Within G0W0 from r2SCAN (with r2SCAN's spin-orbit coupling added), orthorhombic Bi$_2$Ti$_2$O$_7$ in Ima2 is found to have a calculated least direct gap by G0W0 with spin-orbit coupling of 4.07 eV and a calculated excess of the least direct gap over the band gap by G0W0 with spin-orbit coupling of 0.33 eV.
Sr3MgCdSb2Te2 in P2/m was studied in G0W0 from r2SCAN (with r2SCAN's spin-orbit coupling added), where its calculated least direct gap by G0W0 with spin-orbit coupling equals 1.75 eV and its calculated excess of the least direct gap over the band gap by G0W0 with spin-orbit coupling equals 0.17 eV.
trigonal Ga$_2$Ge$_2$AsTe in P$\bar{3}$m1 was studied in G0W0 from r2SCAN (with r2SCAN's spin-orbit coupling added), where its calculated least direct gap by G0W0 with spin-orbit coupling equals 0.71 eV and its calculated excess of the least direct gap over the band gap by G0W0 with spin-orbit coupling equals 0.03 eV.
orthorhombic BeGeAs$_2$ in Pna2$_1$ was studied in G0W0 from r2SCAN (with r2SCAN's spin-orbit coupling added), where its calculated least direct gap by G0W0 with spin-orbit coupling equals 1.58 eV and its calculated excess of the least direct gap over the band gap by G0W0 with spin-orbit coupling equals 0.35 eV.
Li8TlPb2BiO12 in P2 was studied in G0W0 from r2SCAN (with r2SCAN's spin-orbit coupling added), where its calculated least direct gap by G0W0 with spin-orbit coupling equals 2.21 eV and its calculated excess of the least direct gap over the band gap by G0W0 with spin-orbit coupling equals 0.00 eV.
Hf2N2Te in P21/m was studied in G0W0 from r2SCAN (with r2SCAN's spin-orbit coupling added), where its calculated least direct gap by G0W0 with spin-orbit coupling equals 2.45 eV and its calculated excess of the least direct gap over the band gap by G0W0 with spin-orbit coupling equals 0.54 eV.
Within G0W0 from r2SCAN (with r2SCAN's spin-orbit coupling added), rhombohedral NaNbF$_6$ in R$\bar{3}$ is found to have a calculated least direct gap by G0W0 with spin-orbit coupling of 10.14 eV and a calculated excess of the least direct gap over the band gap by G0W0 with spin-orbit coupling of 0.02 eV.
Within G0W0 from r2SCAN (with r2SCAN's spin-orbit coupling added), SrCa4O5 in I4/m is found to have a calculated least direct gap by G0W0 with spin-orbit coupling of 6.34 eV and a calculated excess of the least direct gap over the band gap by G0W0 with spin-orbit coupling of 0.09 eV.